First-principles data

compound & space group & system & functional & Bader charge on Cr in the most stable configuration [e] & Cr magnetic moment in the lowest-energy configuration [μ_B] & ground-state relaxation volume [Å³] & d$_{min}$(Cr-Al) in the lowest-energy configuration [angstrom] & d$_{min}$(Cr-Ru) in the lowest-energy configuration [angstrom] \\
\hline
RuAl (ruthenium aluminide) & Pm$\bar{3}$m, cubic & vacancy-mediated chromium diffusion, Ru-site substitutional–vacancy pair, vacancy also on the Ru site & r²SCAN & 0.24 & 3.32 & 1.7 & 2.66 & 2.89 \\